Simulation summary

Formula  Space group  Method  Remark  Energy difference ΔE with respect to the C2/m arrangement having 56% dissimilar-atom pairs [meV/atom]
BaSrCuO3  Imm2, No. 44  PBE+U  doubtful: it includes the strain energy of another functional's geometry  7.996